{"formula": "O vacancy with added N near the amorphous Al2O3/amorphous InGa3Zn2O8 interface", "case": "at a depth of 0.8 Å in amorphous InGa3Zn2O8 from interface 2", "xc": "HSE06", "remark": "one site in one model; the glass itself may hold the carrier; this method missed its lab check", "ε(+1/-1) − E_VBM, a-InGa3Zn2O8 [eV]": 2.36}
{"formula": "missing O atom near the interface of amorphous HfO2 with amorphous InGa3Zn2O8", "case": "distance to interface 1 = 2.5 Å, in a-InGa3Zn2O8, nearest neighbors 2 × Ga, 1 × In", "xc": "HISS", "remark": "one site in one model; a metastable level in HSE06; the glass itself may hold the carrier; not converged with the cell's size; the same calculation in HSE06 missed its lab check", "ε(+1/0) − E_VBM, a-InGa3Zn2O8 [eV]": 2.89}